Calculated properties

| formula | space group | functional | DOS within ~0.2 eV of EF [states/eV per atom] |
|---|---|---|---|
| AgCuSn | #139 | GGA-PBE | 0.330 |